Simulation summary

monoclinic hafnia, N_O center, O site type: 3 × Hf at mean 2.08 Å, spin polarization 1 μB at q = +2 and 0 μB at q = +1, metastable minimum used for q = +2 / DFT-HSE06 (remark: one charge is never the lowest (negative U); the host also self-traps holes; such energies were too low in their lab check) / vertical emission energy for radiative hole capture at charge state +1 0.26 eV / vertical photoionization energy for hole emission from charge state +2 2.95 eV